{"formula": "anatase TiO2", "sg": "I41/amd", "case": "+2.25% shear strain between [001] and [100]", "xc": "mBEEF", "hole effective mass (harmonic mean over directions) [mₑ]": 1.539, "E(ε) − E(0) [meV per atom]": 0.879, "τ_shear [GPa]": 1.026, "measured": "unstrained TiO2 (anatase, I41/amd): hole mass 0.8 m_e"}
{"formula": "PbIn2SnO6", "sg": "No. 148", "xc": "r2SCAN", "remark": "doubtful", "hole effective mass (harmonic mean over directions) [mₑ]": 1.403}